Computed values

corundum (Al2O3), substitutional arsenic impurity at the oxygen site (As_O), total spin moment of 1 μB in the +4 charge state and 0 μB in the +3 charge state; HSE (remark: it has rearranged away from the named sites; an unsure charge correction; such values missed their lab check); reorganisation energy λ for q = +4, starting at the q = +3 equilibrium geometry: 1.57 eV; dimensionless Huang–Rhys coupling constant S for the defect relaxing in charge state +4 from its charge +3 geometry: 31; effective vibrational energy ħΩ of the charge +4 state along the +4/+3 configuration coordinate: 43 meV; reorganisation energy λ for q = +3, starting at the q = +4 equilibrium geometry: 1.61 eV; dimensionless Huang–Rhys coupling constant S for the defect relaxing in charge state +3 from its charge +4 geometry: 27; effective vibrational energy ħΩ of the charge +3 state along the +4/+3 configuration coordinate: 52 meV